According to HSE06, a substitutional In impurity adjacent to a substitutional Pt impurity (In_Si–Pt_Si) in silicon-I (in its lowest form at each charge) (remark: the spin is unsure) has a lowest principal value of the defect elastic dipole, q = -1, Fermi energy at the valence-band maximum (expansion positive) of -1.5 eV, an intermediate principal value of the elastic dipole tensor (positive = expansive) for charge state -1, Fermi level at the VBM of 1.2 eV and a largest principal value of the elastic dipole tensor in charge state -1 with the Fermi level at the VBM (positive for lattice expansion) of 17.1 eV.

According to RPBE//r²SCAN+rVV10, the etch step (*Ge)2(*GeI)GeI + Br(g) → (*Ge)2GeIBr + *GeI• (Br• breaking the Ge-Ge dimer bond) on Ge(100) 2×1 with both atoms of every dimer bearing one I (1.28 nm² cell) (remark: not checked against measurements; a ligand bridges two atoms, which the equation doesn't show; its electronic state is in doubt; without the halogen atom's spin-orbit coupling) has a ΔE from the separated reactants to the product of 0.19 eV.